Computed values

t-HfO<sub>2</sub> | GGA-PBEsol | mean electron mass 0.85 electron masses
W5Mo3 (P2), at 4 GPa | AM05 | density of states within about 0.2 eV of the Fermi level 0.492 states/eV per atom
Cs2HgGeCl6 (Amm2), +1.5% uniaxial strain along [001] | GGA-PBEsol | calculated band gap 0.00 eV
rhombohedral perovskite BiAlO<sub>3</sub> | LAK | energy of formation -2.31 eV per atom
α-Cs<sub>3</sub>Sb<sub>2</sub>Cl<sub>9</sub> (P321, trigonal) | PET-OMAD-S (machine-learned potential) | energy of formation -1.47 eV per atom
Ti<sub>3</sub>Hf<sub>2</sub>C<sub>2</sub>N<sub>3</sub> (I4/mmm, tetragonal), +2.4% (001) biaxial strain | GGA-PBE | calculated band gap 0.00 eV
HfFeCoNi (P4mm) | MACE-MPA-0 (machine-learned potential) | lowest optical phonon at the zone centre (negative if imaginary) 112.4 cm⁻¹
potassium lanthanum titanium oxide (KLaTi<sub>2</sub>O<sub>6</sub>) (Amm2, orthorhombic), sheared by +3.6% between the [001] and [100] axes | r²SCAN+rVV10 | mean electron mass 1.03 electron masses